Calculations on Ag2 Ge1 S1 Te2 (Cmc21, no. 36) (under 2 GPa) with B1WC yield a computed bandgap of 0.82 eV.
Calculations on L10 VPt (-2% equibiaxial strain in (001)) with WC (remark: without LO-TO splitting) yield an ω_max(Γ) of 230 cm^-1.
With MACE-MPA-0 (machine-learned potential), we obtain for Rb2LaScS4 (P2/m) a mean atomic volume of 28.0 A^3/atom.
With HSEsol, we obtain for O2 Sr1 V1 (R-3m, no. 166) (lattice fixed to that of CaVO2) a total magnetic moment per atom of 0.75 Bohr magnetons per atom.
Calculations on Ge3 Sn1 Y4 (Cm, no. 8) with HSE06 yield a computed bandgap of 0.00 eV.
Calculations on half-Heusler TaIrGe with r2SCAN yield a lowest Γ-point phonon frequency excluding acoustic modes (imaginary reported as negative) of 180.5 cm^-1, an average high-frequency dielectric constant of 16.47, a static refractive index n(0) averaged over directions of 4.058 and a refractive index difference ne − no of 0.000.
With PBEsol, we obtain for Hf1 O8 Ti1 Zr2 (Cmm2, no. 35) a mean atomic volume of 12.0 A^3/atom.
With LDA, we obtain for Al4 Ca2 S5 Se3 (P1, no. 1) (remark: doubtful: it includes the strain energy of another functional's geometry) an energy relative to the composition-weighted average of CaAl2Se4 and CaAl2S4 in their Cccm forms of 9.430 meV/atom.
With r2SCAN, we obtain for NbAl7 (P2/m) (remark: doubtful) a total EPC strength λ of 0.503.
With r2SCAN, we obtain for Bi1 Cu2 Li1 S4 (I-42m, no. 121) (-0.75% equibiaxial strain in (001)) a mean atomic volume of 20.8 A^3/atom.
Calculations on Sr4Mn4Sn3Ge (I4mm) with PET-OMat-S (machine-learned potential) (remark: not the ground state) yield a G_Hill of 21.82 GPa, an aggregate Young's modulus Y (VRH) of 54.08 GPa, a highest Γ-point phonon frequency of the simulation cell of 180.1 cm^-1, a Poisson's ratio (Voigt–Reuss–Hill average) of 0.239, a longitudinal wave velocity of the polycrystalline aggregate of 3.560 km s⁻¹ and a transverse wave speed cT in a polycrystalline solid of 2.084 km s⁻¹.
With MACE-MPA-0 (machine-learned potential), we obtain for Cu1 Y1 Zr1 (P4/nmm, no. 129) a mean atomic volume of 22.8 A^3/atom.